Formula & Space group & System & lab value & Theory & Result \\
\hline
orthorhombic MgSiO₃ perovskite & - & substitutional Mo on the Mg site (Mo_Mg), on 1 of 8 sublattice sites & undoped MgSiO3 (enstatite, Pbca): band gap = 8.8 eV (300 K, normal-incidence specular reflectance) & B1WC & calculated width of the largest electronic gap close to EF 3.372 eV; calculated gap between the highest occupied and lowest unoccupied levels 3.372 eV; total magnetic moment per cell 2 μ_B; maximum spin magnetic moment on a single atom 1.728 μ_B \\
Ca2CdAs2 & Cmc21 & (010) surface, 16.2 Å film & - & HSEsol & ionisation energy 3.64 eV \\